DFT results

We ran r2SCAN+rVV10 on K4Sr2SiP4 [Cc] and found that its me* (4° from a*) is 0.30 mₑ, its electron effective mass along b is 0.36 mₑ and its electron effective mass at 4° from the c axis is 0.56 mₑ.

We ran r2SCAN+rVV10 on TlHoSe2 [R-3m] and found that its electron effective mass in the ab plane is 0.63 mₑ and its electron effective mass along the c axis is 1.1 mₑ.